Calculated properties

CH3O* → CH3* + O* on Mo(321) by r2SCAN+rVV10//rev-vdW-DF2 (remark: not checked against measurements) → ΔE of reaction with adsorbates at infinite separation -1.53 eV
the reaction SiFCH3* → CH3* + SiF* on Ru(0001) by optB88-vdW//rev-vdW-DF2 (remark: not checked against measurements) → ΔE of reaction with adsorbates at infinite separation -0.31 eV